Q: What does ωB97M-V//ωB97X-D3(BJ) give for electron-impact production of S⁺ from gaseous MnS with neutral Mn and 2 free electrons in the final state (remark: not checked against measurements)?
A: The thermochemical threshold energy at 0 K is 13.10 eV.

Q: What does ωB97M-V//ωB97X-D3(BJ) give for the FeF(CO)₄⁺ + F + 2e⁻ channel in electron ionization of gaseous FeF₂(CO)₄ (remark: not checked against measurements; a ground state's spin is unsure)?
A: The thermochemical threshold energy at 0 K is 10.94 eV.

Q: What does ωB97M-V//ωB97X-D3(BJ) give for the gas-phase dissociative electron attachment e⁻ + SeMe(CF3) → Se(CF3)⁻ + CH3 (remark: not checked against measurements)?
A: The thermochemical threshold energy at 0 K is -0.10 eV.

Task: estimate the r²SCAN-D4//ωB97X-D3(BJ) result for the loss of F⁻ from BrF₂ on gas-phase electron attachment to leave neutral BrF (remark: not checked against measurements).
Answer: thermochemical threshold energy at 0 K -1.57 eV